{"formula": "hydroxylated α-cristobalite SiO2(101) (4.9 OH/nm², single silanols)", "case": "etch step (*O)2SiF2 + PF5(g) → (*O)SiF3 + *OPF4 (PF5 breaking the Si-O back bond; once the site has reacted with 1 HF), simulation box with 1.63 nm² in-plane area", "xc": "HSE06-D3(BJ)//r2SCAN+rVV10", "theoretical initial thin-slab band gap including surface states [eV]": 7.72, "position of the slab's highest filled level prior to reaction, with the vacuum level set to zero [eV]": -9.16, "lowest unoccupied level of the slab relative to the vacuum level before reaction [eV]": -1.44, "theoretical E_gap (thin slab, incl. surface states, TS) [eV]": 7.73, "theoretical electronic gap of the thin slab model with surface-bound products, counting surface states [eV]": 7.57}
{"formula": "Ge(100)(2×1) with two H atoms per dimer (one on each Ge)", "case": "etch step (*Ge)2(*GeH)GeH + CF3(g) → (*Ge)2(*GeH)Ge• + CHF3(g) (CF3• taking H), simulation box with 1.28 nm² in-plane area", "xc": "HSE06-D3(BJ)//r2SCAN+rVV10", "remark": "its k-points omit Γ, so the gap may be too wide", "theoretical initial thin-slab band gap including surface states [eV]": 1.74, "position of the slab's highest filled level prior to reaction, with the vacuum level set to zero [eV]": -5.11, "lowest unoccupied level of the slab relative to the vacuum level before reaction [eV]": -3.36, "theoretical E_g (thin slab with surface states, after the step, any gaseous product desorbed) [eV]": 1.10, "vacuum-referenced energy of the slab's highest occupied state after reaction and desorption of any volatile product [eV]": -5.12, "E_LUMO of the reacted slab (E_vac = 0, any gas product removed) [eV]": -4.02}
{"formula": "Si(110) surface with each topmost Si atom bonded to one F atom", "case": "etch step (*Si)(*SiF)2SiF + HF(g) → (*Si)(*SiF)SiF2 + *SiHF (HF breaking the Si-Si chain bond), simulation box with 1.25 nm² in-plane area", "xc": "HSE06-D3(BJ)//r2SCAN+rVV10", "remark": "its k-points omit Γ, so the gap may be too wide", "theoretical initial thin-slab band gap including surface states [eV]": 2.43, "position of the slab's highest filled level prior to reaction, with the vacuum level set to zero [eV]": -7.38, "lowest unoccupied level of the slab relative to the vacuum level before reaction [eV]": -4.95, "theoretical E_gap (thin slab, incl. surface states, TS) [eV]": 2.39, "theoretical electronic gap of the thin slab model with surface-bound products, counting surface states [eV]": 2.44}
{"formula": "hydrogen-passivated Si0.5Ge0.5(100)-2×1 surface with a single H bonded to every dimer atom", "case": "etch step (*GeH)(*Si)2SiF + HF(g) + H2O(g) → (*Si)2SiF2 + *GeH2 + H2O(g) (HF breaking the Si-Ge dimer bond, with H2O as the proton's relay), Si site, nearest neighbors before the step: F 1.62 Å, Si 2.35 Å, Si 2.36 Å, Ge 2.46 Å, bond broken: 2.46 Å, cell area: 1.22 nm²", "xc": "HSE06-D3(BJ)//r2SCAN+rVV10", "remark": "its k-points omit Γ, so the gap may be too wide; one random arrangement of the alloy", "theoretical initial thin-slab band gap including surface states [eV]": 2.00, "position of the slab's highest filled level prior to reaction, with the vacuum level set to zero [eV]": -5.45, "lowest unoccupied level of the slab relative to the vacuum level before reaction [eV]": -3.45, "theoretical E_g (thin slab with surface states, after the step, any gaseous product desorbed) [eV]": 2.11, "vacuum-referenced energy of the slab's highest occupied state after reaction and desorption of any volatile product [eV]": -5.46, "E_LUMO of the reacted slab (E_vac = 0, any gas product removed) [eV]": -3.35}
{"formula": "amorphous Si3N4 with 4.3 NH2 and 4.3 NH per nm²", "case": "etch step (*N)3Si(NH2) + HF(g) + NH3(g) → (*N)3SiF + NH3(g) + NH3(g) (HF replacing NH2, with NH3 as the proton's relay), at the Si that starts bonded to N at 1.73, N at 1.73, N at 1.79 and N at 1.79 Å, whose 1.73 Å bond breaks, 1.16 nm² cell", "xc": "r2SCAN+rVV10", "remark": "its edge-sharing tetrahedra may be unusually reactive; one patch of a glass that a learned potential made; one site of one small amorphous model; the surface is metastable, as it has a lower form", "theoretical E_g (thin slab with surface states, after the step, any gaseous product desorbed) [eV]": 3.88}
{"formula": "chlorinated α-Al2O3(0001), with 5.1 terminal Cl and 5.1 bridging OH per nm²", "case": "etch step *AlCl + *O + HF(g) + HF(g) → *AlCl-F + *O-H + HF(g) (HF splitting its H-F bond over AlCl and O, with a second HF as the proton's relay), 1.37 nm² cell", "xc": "HSE06-D3(BJ)//r2SCAN+rVV10", "theoretical initial thin-slab band gap including surface states [eV]": 6.88, "position of the slab's highest filled level prior to reaction, with the vacuum level set to zero [eV]": -9.46, "lowest unoccupied level of the slab relative to the vacuum level before reaction [eV]": -2.58, "theoretical E_g (thin slab with surface states, after the step, any gaseous product desorbed) [eV]": 6.72, "vacuum-referenced energy of the slab's highest occupied state after reaction and desorption of any volatile product [eV]": -9.39, "E_LUMO of the reacted slab (E_vac = 0, any gas product removed) [eV]": -2.67}
{"formula": "clean GaN(11-20) surface", "case": "reaction GeH4(g) → GeH3* + H* (dissociative adsorption; GeH3 goes to the Ga atom and H to the N atom) at two bonded surface atoms (bare Ga and bare N), simulation box cross-sectional area: 1.14 nm2", "xc": "HSE06-D3(BJ)//r2SCAN+rVV10", "remark": "its k-points omit Γ, so the gap may be too wide", "theoretical band gap of the thin slab before the reaction step (surface states included) [eV]": 3.94, "ε_HOMO of the starting slab relative to the vacuum level [eV]": -6.65, "slab LUMO energy relative to vacuum before the reaction step [eV]": -2.70, "theoretical E_gap (thin slab, incl. surface states, products adsorbed) [eV]": 3.41}
{"formula": "clean AlN(11-20)", "case": "neutral Ge atom on Al's site, 1.07 nm² cell", "xc": "HSE06-D3(BJ)//r2SCAN+rVV10", "remark": "its k-points omit Γ, so the gap may be too wide; the reference has a trapped carrier, so it depends on that one's depth", "theoretical gap of the thin slab with its surface states (with Ge in the third atomic layer) [eV]": 1.35, "highest occupied level of the slab (with Ge in the third atomic layer, relative to vacuum) [eV]": -3.56, "lowest unoccupied level of the slab (with Ge in the third atomic layer, relative to vacuum) [eV]": -2.21, "theoretical gap of the thin slab with its surface states (with Ge in the fourth atomic layer) [eV]": 1.12, "highest occupied level of the slab (with Ge in the fourth atomic layer, relative to vacuum) [eV]": -3.38, "lowest unoccupied level of the slab (with Ge in the fourth atomic layer, relative to vacuum) [eV]": -2.26}